First-principles data

## RuCoNiSi6 (Imm2)
PET-OMat-S (machine-learned potential) results
shear modulus (Hill average): 43.65 GPa
Young's modulus (Hill average): 120.2 GPa

## LiAgTe (F4̄3m, #216)
PBE+D3(BJ) results
shear modulus (Hill average): 13.23 GPa
Young's modulus (Hill average): 36.16 GPa
elastic constant C11: 57.05 GPa
elastic constant C12: 39.49 GPa
elastic constant C44: 17.41 GPa

## HfSnSSe₃ (P3m1, #156)
DFT-LDA results
shear modulus (Hill average): 27.73 GPa
Young's modulus (Hill average): 69.40 GPa
elastic constant C11: 130.4 GPa
elastic constant C12: 33.22 GPa
elastic constant C13: 19.17 GPa
elastic constant C33: 55.00 GPa

## WV₃C₄ (P3̄m1, #164)
PET-MAD-S 1.6 (machine-learned potential) results
shear modulus (Hill average): 221.3 GPa
Young's modulus (Hill average): 515.8 GPa
elastic constant C11: 513.7 GPa
elastic constant C12: 48.33 GPa
elastic constant C13: 135.7 GPa
elastic constant C33: 696.2 GPa

## InGaAlSb3 (P3m1)
PET-OMAD-S (machine-learned potential) results
shear modulus (Hill average): 23.25 GPa
Young's modulus (Hill average): 59.81 GPa
elastic constant C11: 78.28 GPa
elastic constant C12: 32.62 GPa
elastic constant C13: 26.01 GPa
elastic constant C33: 93.71 GPa

## InB2AlN4 (P-4m2)
PET-OMat-S (machine-learned potential) results
shear modulus (Hill average): 134.6 GPa
Young's modulus (Hill average): 336.5 GPa
elastic constant C11: 435.0 GPa
elastic constant C12: 60.25 GPa
elastic constant C13: 152.2 GPa
elastic constant C33: 429.9 GPa

## PtNi3GeSi3 (Pm)
PET-OMat-S (machine-learned potential) results
shear modulus (Hill average): 60.00 GPa
Young's modulus (Hill average): 159.7 GPa

## SnLa2TiO6 (R-3)
MACE-MPA-0 (machine-learned potential) results
shear modulus (Hill average): 23.91 GPa
Young's modulus (Hill average): 66.31 GPa
elastic constant C11: 207.3 GPa
elastic constant C12: 128.7 GPa
elastic constant C13: 47.45 GPa
elastic constant C33: 107.7 GPa